Al self-diffusion along the Σ11 (113)[1-10] symmetric tilt grain boundary in fcc Al by PBEsol (remark: the same calculation in r2SCAN missed its lab check; may depend on the cell's width) → activation energy in the easiest direction minus the bulk value -0.51 eV
Al self-diffusion along the coherent interface of Al(111) with Ti-terminated TiN(111), 1:1 heterointerface supercell, azimuthal angle 0°, misfit strain of -5.6% and -5.6% accommodated in TiN by r2SCAN (remark: this method missed its lab check; an idealized interface; may depend on the cell's width) → activation energy in the easiest direction minus the bulk value 0.00 eV
Cu diffusion along the (10-12)[1-210] symmetric tilt grain boundary in hcp Ru by r2SCAN (remark: this method missed its lab check; may depend on the cell's width) → activation energy in the easiest direction minus the bulk value -1.09 eV, activation energy in the easiest direction minus the bulk value, plus the segregation energy -1.66 eV
O diffusion along the Σ9 (114)[1-10] symmetric tilt grain boundary in bcc Mo by r2SCAN (remark: this method missed its lab check; the saddle lies below the minimum in this method, so it's no true barrier) → activation energy in the easiest direction minus the bulk value 0.91 eV, activation energy in the easiest direction minus the bulk value, plus the segregation energy -1.53 eV
Mo self-diffusion along the coincidence interface of Mo(110) with Ta-terminated WC-type TaN(0001), 15:14 heterointerface supercell, azimuthal angle 0.4°, misfit strain of 1.4% and -0.7% accommodated in TaN by RPBE (remark: the same calculation in r2SCAN missed its lab check; an idealized interface; metastable, as the host can rebuild around the defect) → activation energy in the easiest direction minus the bulk value -0.35 eV
Cu self-diffusion along the Σ13 (510)[001] symmetric tilt grain boundary in fcc Cu by r2SCAN (remark: this method missed its lab check; may depend on the cell's width) → activation energy in the easiest direction minus the bulk value -1.55 eV